- wurtzite ZnO(10-10) face after fluorination to 11.9 F atoms per nm², surface Zn atom (bonded to 2 O and F, and to 2 Cl of the adsorbate; 1.5 Å below the adsorbate-free surface's top heavy atom) beside reacted ZrCl4 (split into Cl3F2Zr (with F2 from the slab, on O and Zn) and Cl (on Zn)), adsorbed at an areal density of 0.75/nm²: PBEsol ΔSCF on r2SCAN+rVV10 geometries (remark: its lab check passed, but had no case like this; the surface is metastable, as it has a lower form; other products may be lower) Zn 2p3/2 CLS relative to the substrate component 0.88 eV
- amorphous InGaZnO4 bearing 6.9 OH groups per square nanometer, Zn atom (bonded to 2 C, and to O of the surface) of intact adsorbed ZnEt2, adsorbed at an areal density of 0.43/nm²: PBEsol ΔSCF on r2SCAN+rVV10 geometries (remark: not checked against measurements; one small patch, and a learned potential made the glass; the surface is metastable, as it has a lower form) core-level Zn 2p3/2 binding-energy shift relative to Zn bonded to 2 C in gaseous ZnEt2 -2.04 eV
- fully oxygen-covered TiN(111), with the O adatoms extending the N sublattice and a third of them carrying H, Zn atom (in C2H5Zn; bonded to C, and to 3 O of the surface) of the adsorbed product of the step O-H* + ZnEt2 → O-ZnEt* + C2H6, adsorbed at an areal density of 1.08/nm²: PBEsol ΔSCF on r2SCAN+rVV10 geometries (remark: not checked against measurements; an idealized termination; the product may have lower forms) work-function-corrected Zn 2p3/2 core-level shift relative to Zn bonded to 2 C in gaseous ZnEt2 (adsorbate-free surface Φ added) -2.58 eV